Task: estimate the DFT-r2SCAN result for tetragonal P42/nmc HfO2 with Zr substituting 50% of the cations (relaxed lattice parameters and positions (zero stress), one Hf16Zr16O64 SQS, no configurational averaging) (remark: the same calculation in r2SCAN+rVV10 missed its lab check; functionals disagree widely).
Answer: mean static relative permittivity at constant strain 78.0, lowest eigenvalue of the clamped static dielectric tensor 17.5, middle principal static relative permittivity at fixed strain 105.5 and largest eigenvalue of the static dielectric tensor at fixed strain 110.9

Q: What does PBEsol ΔSCF on r2SCAN+rVV10 geometries give for a surface Hf atom (bonded to 6 O, and to N of the adsorbate; 1.8 Å below the adsorbate-free surface's top heavy atom; one of 2 alike) beside the adsorbed product of the step O-H* + Zr(NMe2)4 → O-Zr(NMe2)3* + HNMe2 on hydroxylated (-111) face of monoclinic-phase HfO2 bearing 2.3 terminal and 2.3 bridging OH groups per square nanometer (at a coverage of 0.76/nm²) (remark: its lab check passed, but had no case like this; its calibration, in a metal, may not carry over; the product may have lower forms; less sure for a transition metal in a compound)?
A: The hafnium 4f7/2 ionisation energy referred to the adsorbate-free surface's vacuum level after calibration against a single measured line is 20.91 eV.

Task: estimate the RPBE ΔSCF on r2SCAN+rVV10 geometries result for a surface Ru atom (bonded to H, O and 9 Ru; 1.2 Å below the adsorbate-free surface's top heavy atom; one of 2 alike) beside reacted SiH2I2 (split into HISi (on O and Ru), H (on Ru) and I (on Ru)) on Ru(0001)-(2×2) with 0.25 ML of O in hcp sites (at a coverage of 0.99/nm²) (remark: its lab check passed, but had no case like this; other products may be lower).
Answer: Fermi-referenced Ru 3d5/2 XPS binding energy calibrated to a single measured peak 280.01 eV and Ru 3d5/2 core-level shift with respect to the substrate line 0.01 eV

Q: What does transition-state theory on optB88-vdW//r2SCAN+rVV10 give for the reaction O-[C4H12NSi]* + MoCp2H2 → O-MoH(C5H5)2* + [C4H12NSi]H (MoCp2H2 = bis(cyclopentadienyl)dihydridomolybdenum) at a full inhibitor layer of bis(dimethylamino)dimethylsilane (bound by SiMe2(NMe2)2 + H* → SiC4H12N* + C2H7N; 2.1 per nm²) on a-SiO2 (4.1 OH/nm²) (1.45 nm² supercell, gas pressure 10 Pa) (remark: not checked against measurements; from a constrained structure, not a true saddle; one patch of a glass that a learned potential made; the slab has a lower form; with estimated vibrations)?
A: The log10 of the first-order rate constant for reaction of the adsorbed species, in s⁻¹, at 250 °C is -24.4.

Q: What does r2SCAN+rVV10 give for La-doped t-HfO2 (P42/nmc) with 6.25% cation substitution, 1.56% charge-compensating and 1.56% uncompensated O vacancies per O site (relaxed lattice parameters and positions (zero stress), one Hf30La2O62 SQS, no configurational averaging) (remark: the tetragonal cell is distorted, and is tetragonal only on average)?
A: The average Bader charge per La atom is 2.15 e, the average Bader charge per Hf atom is 2.69 e and the average Bader charge per O atom is -1.37 e.

Task: estimate the RPBE//rev-vdW-DF2 result for the reaction SiH(CH3)3* → Si(CH3)3* + H* on Co(0001) (remark: the path may rise further; it probably has a faster way to split; only an estimate, as no saddle converged; the reactant is unbound in this method, so this means little).
Answer: activation energy from the adsorbed reactant 0.69 eV

Task: estimate the PBE0-D3(BJ)//ωB97X-D3(BJ) result for I atom loss from gaseous SiH2ClI to form SiH2Cl (remark: not checked against measurements).
Answer: bond cleavage energy at 0 K 3.14 eV

Q: What does CCSD(T)//PBE0-D3(BJ) give for the gas-phase reaction [Mg(SMe)2]2 → 2 Mg(SMe)2 (remark: not checked against measurements)?
A: The ΔH_298K of dissociation is 215.4 kJ/mol.

Task: estimate the DFT-PBEsol result for P at the Ir(111)/TiN(111) coincidence interface with Ti-terminated TiN (areal solute density 1/1.02 nm⁻², commensurate 16:13 surface cells, θ = 13.9°, ε(TiN) = 0.8%, 0.8%) (remark: the same calculation in r2SCAN missed its lab check; an idealized interface, with no sites tried inside the TiN; the conductor would break within itself first).
Answer: change in ideal work of separation per segregant atom, Rice-Wang thermodynamic model, segregant on the Ir fracture surface (negative if embrittling) -2.26 eV

Q: What does r2SCAN+rVV10 give for CH3F on a (2×2)-O overlayer at fcc hollows on Ir(111), θ_O = 1/4 ML (intact molecule, surface coverage 0.98 nm^-2) (remark: not checked against measurements)?
A: The adsorbate binding energy E_b (more negative = stronger binding) is -0.49 eV.

Q: What does transition-state theory on optB88-vdW//r2SCAN+rVV10 give for MoO2Br2 adsorbed on clean Mo(110) (1.12 nm² of surface per supercell) (remark: not checked against measurements; the adsorbed molecule has a nearly broken bond)?
A: The Arrhenius desorption activation energy of the intact molecule at 250 °C is 4.96 eV, the log10 of the molecular desorption rate constant in s⁻¹ at 150 °C is -40.8, the log10 of the molecular desorption rate constant in s⁻¹ at 250 °C is -29.5, the log10 of the molecular desorption rate constant in s⁻¹ at 350 °C is -21.8 and the log10 of the molecular desorption rate constant in s⁻¹ at 450 °C is -16.3.

Task: estimate the r2SCAN+rVV10 result for a polar o-phase (Pca21) ZrO2 (001) film with 12 layers of metal ions and vacuum on both sides (c as the polar axis, uptake of 2 H2O per surface plus transfer of 1 H⁺ from the positive to the negative surface, cell area 27 Å²) (remark: not checked against measurements).
Answer: average nearest-neighbour bond length in cation plane 1 starting from the polarisation's positive face 2.147 Å, average nearest-neighbour bond length in cation plane 2 starting from the polarisation's positive face 2.150 Å, average nearest-neighbour bond length in cation plane 3 starting from the polarisation's positive face 2.149 Å, average nearest-neighbour bond length in cation plane 4 starting from the polarisation's positive face 2.149 Å, average nearest-neighbour bond length in cation plane 5 starting from the polarisation's positive face 2.149 Å and average nearest-neighbour bond length in cation plane 6 starting from the polarisation's positive face 2.149 Å

Q: What does CCSD(T)//ωB97X-D3(BJ) give for the gas-phase ion-pair formation e⁻ + GaMe3(OH2) → GaMe2(OH2)⁺ + CH3⁻ + e⁻ (remark: not checked against measurements)?
A: The thermodynamic threshold energy at 0 K is 8.38 eV.

Task: estimate the PBEsol (partly with r2SCAN force constants) + T-matrix and Boltzmann transport result for Cr at the Zn position in GaInZnO4 (space group R3m, no. 160) (ordered cell, q = +2, 2 unpaired spins, no phonon-electron scattering, n_def = 1e20 cm⁻³, isotropic average) (remark: the same calculation in r2SCAN missed its lab check on dopants that give free carriers; the defect's scattering is probably a little low; leaves out scattering by the defect's spin or reorientation; the real, disordered material conducts heat much less well; probably a little high, from the phonon mesh).
Answer: phonon thermal conductivity degradation (T = 300 K) 15 % and additional thermal resistivity at room temperature 7.5 m K/kW

Task: estimate the HSE06 on r2SCAN geometries result for an O atom (bonded to 1 In and 2 Ga; 3.27 Å from the defect) at an O vacancy (charge 0; the missing O was bonded to 4 In; nearest metals In at 1.9 Å, In at 2.1 Å, In at 2.2 Å, Ga at 3.3 Å and In at 3.6 Å) in amorphous In-Ga oxide (In:Ga = 1:2) (remark: such values missed their lab check; a learned potential made the glass).
Answer: ¹⁷O NMR quadrupolar coupling parameter C_Q 5.34 MHz

Q: What does DFT-PBEsol give for pseudomorphic Ag on Al(111) (remark: the same calculation in r2SCAN+rVV10 missed its lab check on wetting)?
A: The differential formation energy per atom of monolayer 1, unstrained bulk metal reference (wetting if negative) is -0.09 eV, the ΔE per atom for adding monolayer 2 from unstrained bulk metal is 0.00 eV, the ΔE per atom for adding monolayer 3 from unstrained bulk metal is 0.02 eV, the γ(1 ML/substrate) − γ(bare substrate), with μ_metal = E_bulk is -0.20 J/m^2, the E_b per atom at 1 ML vs. free atoms (positive = bound) is 3.17 eV and the energy per atom to bury the first monolayer beneath the top substrate layer is -0.03 eV.

Q: What does RPBE//rev-vdW-DF2 give for the reaction Ni(iPr-dad)2* → Ni(CH3CH(CH2)NCHCHNCH(CH3)CH3)(iPr-dad)* + H* on Ni-terminated δ-Ni2Si(100) (axes b < a < c) (iPr-dad: 1,4-diisopropyl-1,4-diazabutadiene) (remark: the barrier may be too low, as DFT didn't follow the whole path)?
A: The E_TS relative to the gas-phase reactant is 1.20 eV.

Task: estimate the PBE0-D3(BJ) result for the gas-phase reaction Sn(iPr)(NMe2)3 + NH3 → Sn(iPr)(NH2)(NMe2)2 + HNMe2 (remark: not checked against measurements; the barrier from the reactants' complex may be much higher).
Answer: one-step enthalpic barrier at 298 K, measured from the isolated reactants 37.1 kJ/mol and single-step activation entropy from isolated reactants at T = 298 K, p = 1 bar -164 J/(mol K)

Task: estimate the binary-encounter-Bethe (BEB) theory on Hartree-Fock orbitals with an ωB97M-V threshold result for gaseous SiCl3(SH) (name: trichloro(sulfanyl)silane) (remark: not checked against measurements).
Answer: total cross section for ionization by electron impact at 12 eV 0.238 Å², total cross section for ionization by electron impact at 15 eV 1.56 Å², total cross section for ionization by electron impact at 20 eV 5.23 Å², total cross section for ionization by electron impact at 30 eV 10.3 Å², total cross section for ionization by electron impact at 50 eV 14.2 Å² and total cross section for ionization by electron impact at 70 eV 14.9 Å²

Q: What does r2SCAN + transition-state theory give for missing oxygen atom in amorphous In-Ga-Zn oxide with In, Ga and Zn in the atomic ratio 1:3:6 (simulation cell of 154 atoms, sample ID 3) (remark: a learned potential made the glass; not checked against measurements)?
A: The common logarithm of the defect's effective diffusion coefficient in cm² s⁻¹, 100 °C, E_F = E_C, trapping at charge 0 included is -21.2, the common logarithm of the defect's effective diffusion coefficient in cm² s⁻¹, 200 °C, E_F = E_C, trapping at charge 0 included is -16.8, the common logarithm of the defect's effective diffusion coefficient in cm² s⁻¹, 300 °C, E_F = E_C, trapping at charge 0 included is -14.0 and the common logarithm of the defect's effective diffusion coefficient in cm² s⁻¹, 400 °C, E_F = E_C, trapping at charge 0 included is -12.1.

Q: What does ωB97M-V/SMD//B3LYP-D4 give for the oxidative attack of Cl2 on the Si–Si bond of Si(OH)3–SiH3 (a cluster representing silicon) in water (concerted oxidation with 3 additional explicit waters, etchant concentration 1 mol L⁻¹) (remark: this method missed its lab check)?
A: The ΔG(separated reactants → reactant complex) at 25 °C is 19.4 kJ/mol, the Gibbs energy of the transition state relative to the separated reactants (2 Si-Cl bonds form, Si-Si breaks and Cl-Cl breaks, 25 °C) is 84.5 kJ/mol and the free energy of the product complex with respect to the isolated reactants at 25 °C is -406.0 kJ/mol.

Q: What does PBEsol + Landauer transport give for the fcc Rh Σ7(321)[-111] symmetric tilt GB with H solute (interstitial solute, 1.23×10¹⁴ atoms/cm²) (remark: the same calculation in r2SCAN missed its lab check on pure metals' clean boundaries; may not be converged)?
A: The excess specific resistance relative to the clean boundary is -0.003 fΩ m², the resistance–area product (RA) is 0.504 fΩ m², the 1 − T̄ (T̄ = mean electron transmission probability) is 53.6 % and the Landauer G/A is 1.064 ×10¹⁵ S/m².

Q: What does r2SCAN-D4/SMD//B3LYP-D4 with 12 explicit outer waters give for the aqueous equilibrium [Al(H2O)6]³⁺ + C10H12N2O8⁴⁻ ⇌ [Al(C10H12N2O8)]⁻ + 6 H2O (ligand, in any protonation state: ethylenediaminetetraacetate) (remark: the same calculation in ωB97M-V/SMD missed its lab check; the method's mean absolute error on like measurements is 1.9 log units)?
A: The log K for binding at 25 °C is 31.8.

Q: What does r2SCAN+rVV10//rev-vdW-DF2 give for Mo(NH)(OH)Cl2 on Mo/N-terminated β-Mo2N(001) (remark: the same calculation in rev-vdW-DF2 missed its lab check; the program warned about an electronic state)?
A: The formation energy E_f with respect to solid molybdenum and gaseous HCl, NH3, H2O and H2 is -5.53 eV.

Q: What does ωB97M-V//ωB97X-D3(BJ) give for gaseous CHCl2Br (name: bromodichloromethane)?
A: The vertical IP is 10.82 eV and the adiabatic ionization energy (AIE) is 10.52 eV.

Task: estimate the HSE06 ΔSCF on r2SCAN+rVV10 geometries result for a surface Al atom (bonded to 3 N, and to Cl of the adsorbate; 0.1 Å below the adsorbate-free surface's top heavy atom; one of 2 alike) beside intact adsorbed SiH2Cl2 on pristine AlN(10-10) (at a coverage of 1.08/nm²) (remark: its lab check passed, but had no case like this; at best metastable, as a reacted form is lower).
Answer: Al 2p3/2 core-level shift with respect to the substrate line 0.80 eV

Task: estimate the B2GP-PLYP-D3(BJ)//ωB97X-D3(BJ) result for the electron-attachment-induced cleavage of vapor-phase SiHCl into neutral SiH and the atomic chlorine anion (remark: not checked against measurements).
Answer: thermodynamic threshold energy at 0 K 0.84 eV

Q: What does rev-vdW-DF2 give for the reaction Si3H8* → SiH3SiH2* + SiH3* on Si-terminated tetragonal MoSi2(112) precovered with 12.1 O per nm² (slab area 1.24 × 10⁻¹⁴ cm² per cell) (remark: this method missed its lab check on clean surfaces' barriers; the layer has a lower arrangement that the search missed; the surface itself rearranges; may include a further rebuilding of the surface; a lower path, on which other bonds change too, may exist; only an estimate, as no saddle converged; it binds differently on the clean surface)?
A: The transition-state destabilization relative to the clean surface, both energies referenced to the gas (positive = less stable) is 0.47 eV.

Q: What does DFT-r2SCAN give for a Zn atom (neighbours O at 1.89, 1.92 and 2.07 Å; H at 1.71 Å; nearest metal Zn at 2.69 Å; 1.71 Å from the defect) at interstitial H (charge 0; as H on metal; nearest metals Zn at 1.7 Å, Zn at 1.8 Å, Zn at 2.1 Å, Zn at 3.0 Å and Zn at 3.1 Å) in amorphous In-Zn oxide (In:Zn = 1:5) (remark: a learned potential made the glass; the structure isn't a minimum in HSE06; the isotropic part lacks core polarization; this form is never the stable one in HSE06)?
A: The isotropic HFCC of ⁶⁷Zn is 2.5 MHz, the ⁶⁷Zn hyperfine tensor eigenvalue closest to zero is -1.1 MHz, the ⁶⁷Zn hyperfine coupling A_yy (intermediate-magnitude principal value) is -7.4 MHz and the ⁶⁷Zn HFC tensor principal value of greatest magnitude is 16.2 MHz.

Q: What does DFT-HSE06 give for a silicon dangling bond with three silicon back bonds near the interface of lanthanum-doped HfO2 on SiO2/Si(001) (0.7 Å inside the Si from interface 4, where its bottom (001) surface meets SiO2) (remark: one site in one model; this method failed its lab check)?
A: The E(0/-1) − E_V, with E_V of Si is 1.04 eV, the trap level depth E_c − E_t for the 0/-1 transition, relative to E_c of silicon is 0.08 eV, the thermodynamic transition level ε(0/-1) relative to the valence band maximum of amorphous HfO2 is 3.79 eV, the energy from the 0/-1 transition level up to the amorphous HfO2 CBM is 1.76 eV, the thermodynamic transition level ε(0/-1) relative to the valence band maximum of amorphous SiO2 is 4.74 eV and the energy from the 0/-1 transition level up to the amorphous SiO2 CBM is 2.73 eV.

Q: What does DFT-PBEsol give for the [1-11]-oriented step edge on the (110) face of WSi2 (C11b structure, unreconstructed, one layer high, from the vicinal (3 2 -1) surface with terraces 9.8 Å wide, third lowest-energy edge termination in PBEsol at midway chemical potentials, whose least coordinated atom is W with 5 neighbours, with 1 fewer Si atom per period than the crystal and its terraces would have, for the Si atom with 9 neighbours within 3.13 Å)?
A: The displacement u_⊥ from the bulk lattice site (normal to the vicinal plane, positive outwards) is 0.05 Å and the average change from bulk in the lengths of bonds to neighboring atoms is -0.2 %.

Q: What does scalar-relativistic Hartree-Fock give for an isolated system of one neutral hydrogen atom and one neutral aluminum atom (ΔE = E_pair − ΣE_atom, lowest electronic state identified) (remark: not checked against measurements)?
A: The interatomic potential energy U(r) at r = 0.25 Å is 217.0 eV, the interatomic potential energy U(r) at r = 0.3 Å is 149.7 eV, the interatomic potential energy U(r) at r = 0.35 Å is 109.1 eV, the interatomic potential energy U(r) at r = 0.4 Å is 83.06 eV, the interatomic potential energy U(r) at r = 0.45 Å is 65.28 eV and the interatomic potential energy U(r) at r = 0.5 Å is 52.31 eV.